crystal; space group; case; method; remark; isotropic ⁹¹Zr HFCC [MHz]
monoclinic ZrO2; P21/c; Mg on Zr's site next to N on O's site, charge 0, spin 1/2, on the O site with 3 Zr at a mean 2.09 Å, about C1 symmetry, nucleus: Zr with 6 O at 2.05 to 2.31 Å and 1 N at 2.26 Å, 2.26 Å from the atom with the most spin; DD-PBE0 on HSE06 geometries; "the isotropic part is numerically unsure by about 3 MHz; the isotropic part lacks core polarization"; 13.7
zirconium orthosilicate (ZrSiO4); I41/amd, tetragonal; O-site N paired with Zr-site Y (N_O–Y_Zr), charge 0, spin 1, about Cs symmetry, nucleus: Zr with 7 O at 2.06 to 2.30 Å and 1 N at 2.26 Å, 2.26 Å from the atom with the most spin; r2SCAN on HSE06 geometries; "the isotropic part is numerically unsure by about 3 MHz; the isotropic part lacks core polarization; in a test radical the isotropic part was over 25% off the all-electron value"; 10.4